Calculated properties

[r²SCAN+rVV10] Na4SrBr6 (Cmcm): electric field gradient Vzz at Sr = 3.71 ×10²¹ V/m², (Vxx − Vyy)/Vzz at the Sr site = 0.86, modulus of the strontium nuclear quadrupole coupling e²Qq/h = 27.4 MHz, highest ν_NQR(Sr) = 4.28 MHz
[r2SCAN] NbRu3P2 (Pmc21), 99Ru Mössbauer spectrum: average isomer shift relative to Ru metal = -0.44 mm/s
[r²SCAN+rVV10] triclinic C6H16B10 (P-1, No. 2): m*h (16° off [1−10]) = 8.4 m0, effective mass of holes at 6° to the c-axis = 30 m0
[r2SCAN] cubic Os2RbO6 (Fd-3m, No. 227): L* (CIELAB colour) = 60, CIELAB a* = 32, b* = 10, CIELAB chroma C* = 33
[r2SCAN] tetragonal Cu4Y3B4C3 (I4/mmm, No. 139): N(EF) = 0.24 per eV per atom
[r2SCAN] orthorhombic SnCu (Cmcm, No. 63): Cu 3d contribution to N(EF) in states per eV per Cu atom = 0.081, Sn 5s contribution to N(EF) in states per eV per Sn atom = 0.085, Sn 5p contribution to N(EF) in states per eV per Sn atom = 0.37
[r2SCAN] tetragonal PbAu2Y2 (P42/mnm, No. 136): formation energy per atom = -0.87 eV atom⁻¹
[HSE06] rhombohedral Al3NaCs2F12 (R-3m, No. 166): calculated direct band gap = 9.48 eV, calculated SOC-corrected band gap = 9.45 eV
[r2SCAN] Y2Rh3In (P-3m1): electric field gradient Vzz at In = -0.50 ×10²¹ V/m², (Vxx − Vyy)/Vzz at the In site = 0.00, modulus of the indium nuclear quadrupole coupling e²Qq/h = 9.30 MHz, highest ν_NQR(In) = 1.55 MHz
[r2SCAN] Nb2Co3Ga2 (R3m): bulk modulus B0 = 187 GPa
[r2SCAN] hexagonal Rh3ErSi2 (P6/mmm, No. 191): imaginary part of the dielectric constant due to interband transitions at 3 eV = 8.3, imaginary part of the dielectric constant due to interband transitions at 5 eV = 6.8
[r2SCAN] triclinic Ti13S24 (P-1, No. 2): average QTAIM charge of Ti = 1.81 e, average QTAIM charge of S = -0.98 e